Calculated properties

Ag<sub>3</sub>Br<sub>2</sub>I (I4/mmm) was studied in PET-MAD-S 1.6 (machine-learned potential), where its bulk modulus equals 41 GPa. rock-salt CdS (Fm-3m) was studied in r2SCAN, where its bulk modulus equals 82 GPa. As measured, CdS (greenockite, P63mc) has a bulk modulus of 62.7 GPa (single crystal, 298 K, adiabatic). Within MACE-MPA-0 (machine-learned potential), PtPdGeSi (Pmc21) is found to have a bulk modulus of 146 GPa. Within PBE, ordered TaAs<sub>0.25</sub>P<sub>0.75</sub> (C2) is found to have a bulk modulus of 197 GPa.